DFT results

monoclinic hafnium oxide, substitutional P impurity at the Hf site (P_Hf), C1-symmetric defect with net charge +1
functional: PBEsol at r²SCAN's lattice
mean distance from P to 4 O neighbours (for the defect's P): 1.575 Å